Simulation summary

Q: What does r2SCAN on r2SCAN+rVV10 geometries give for a surface Al atom (bonded to 3 N, and to Cl of the adsorbate; level with the adsorbate-free surface's top heavy atom; one of 2 alike) beside reacted Si2Cl6 (split into Cl4Si2 (on Al and N) and 2 × Cl (on Al)) on bare AlN(10-10) (coverage 1.08 per nm²) (remark: other products may be lower)?
A: The Bader effective charge of aluminum in the ground state is 2.40 e, the QTAIM charge of Al in the presence of the core hole, including the hole's charge is 2.53 e and the range of initial-state Al 2p3/2 core-level shifts among like atoms (max − min) is 0.05 eV.

Task: estimate the RPBE//rev-vdW-DF2 result for the reaction AlI3* + CuI* → AlI4* + Cu* on Al/Cu-terminated η2-CuAl(001) (axes b < c < a) (remark: only an estimate, as no saddle converged; further bonds break past the saddle).
Answer: reaction barrier referenced to the separately adsorbed reactants 1.23 eV